Calculated properties

Crystal  Symmetry  System  Theory  Remark  Result
Ti$_{2}$Ta$_{2}$C$_{3}$  R3m  -  PBE  doubtful: the average over energy may be far from the value at the Fermi level itself, and can even change the other way  electronic density of states near the Fermi level (within about 0.4 eV) 0.593 states/eV per atom
V$_{4}$Co$_{2}$Ni$_{2}$Si$_{3}$Ge  Fmm2  -  r²SCAN  doubtful  electronic density of states near the Fermi level (within about 0.4 eV) 0.515 states/eV per atom; spin polarization near the Fermi level 77.84 %
NaAlGe  P4/nmm  neutral germanium-on-aluminum antisite, 24-atom cell  PBEsol  -  electronic density of states near the Fermi level (within about 0.4 eV) 0.191 states/eV per atom
Ge$_{2}$SSe$_{3}$  P3m1  phosphorus replacing selenium (site 1 of 3), 1 in 12  PBE+D3  doubtful  electronic density of states near the Fermi level (within about 0.4 eV) 0.312 states/eV per atom
TaWCN  Pmm2  under -2% of biaxial strain in the (001) plane (on the ordered crystal's own axes)  PBE  -  electronic density of states near the Fermi level (within about 0.4 eV) 0.107 states/eV per atom
PdNiSi$_{4}$  R$\bar{3}$m  -  optB88-vdW  -  electronic density of states near the Fermi level (within about 0.4 eV) 0.319 states/eV per atom
CaScPt$_{4}$  F$\bar{4}$3m  neutral scandium-on-calcium antisite, 24-atom cell  r²SCAN  -  electronic density of states near the Fermi level (within about 0.4 eV) 0.612 states/eV per atom
Nb$_{6}$HgSn  Pm$\bar{3}$  -  LAK  doubtful  electronic density of states near the Fermi level (within about 0.4 eV) 1.188 states/eV per atom
NaAlTe$_{2}$  Amm2  iodine replacing tellurium (4-fold site), 1 in 18  PBE+D3(BJ)  -  electronic density of states near the Fermi level (within about 0.4 eV) 0.365 states/eV per atom
yttrium tetraboride  P4/mbm  -  PBE  -  electronic density of states near the Fermi level (within about 0.4 eV) 0.113 states/eV per atom
NbMoAlC  P$\bar{6}$m2  cadmium replacing aluminum (next to 6 Al and 6 Nb), 25% Cd  revPBE  -  electronic density of states near the Fermi level (within about 0.4 eV) 0.540 states/eV per atom
3R-calcium disilicide  R$\bar{3}$m  arsenic replacing silicon, 1 in 32  LAK  doubtful  electronic density of states near the Fermi level (within about 0.4 eV) 0.180 states/eV per atom
cadmium tin arsenide  R$\bar{3}$m  -  optB88-vdW  -  electronic density of states near the Fermi level (within about 0.4 eV) 0.509 states/eV per atom
perovskite MgCNi$_{3}$  -  lithium replacing magnesium, 25% Li  PBEsol  doubtful  electronic density of states near the Fermi level (within about 0.4 eV) 0.669 states/eV per atom
Ti3Hf2C2N3  Cm  Si substituting for C (next to 3 Hf and 3 Ti), 16.7% Si  PBEsol  -  electronic density of states near the Fermi level (within about 0.4 eV) 0.319 states/eV per atom
palladium monosilicide  P2$_{1}$3  -  PW91  doubtful: the average over energy may be far from the value at the Fermi level itself, and can even change the other way  electronic density of states near the Fermi level (within about 0.4 eV) 0.372 states/eV per atom